DFT results

rhombohedral ordered Mg0.5Zn0.5Se (R-3m, no. 166) by GLLB-SC → computed electronic band gap 1.20 eV